r²SCAN run on Zn2LaCa (space group No. 225) finished: volume = 25.4 Å³ per atom
r²SCAN run on La3Ag2In4 (space group C2/m) finished: mean Bader charge (La) = 1.38 e, mean Bader charge (Ag) = -0.81 e, mean Bader charge (In) = -0.63 e
r²SCAN run on PtRh2RuLa6 (space group No. 146) finished: mean Bader basin volume (La) = 28.1 Å³, mean Bader basin volume (Ru) = 31.7 Å³, mean Bader basin volume (Rh) = 31.6 Å³, mean Bader basin volume (Pt) = 34.0 Å³
r2SCAN shifted to the HSE06 gap+SOC run on Mo3Bi2O12 (space group No. 15) finished: refractive index at long wavelengths = 2.32, electronic permittivity = 5.37, refractive index at 589 nm = 2.43, birefringence at long wavelengths = 0.137, birefringence at 589 nm = 0.169, Abbe number = 15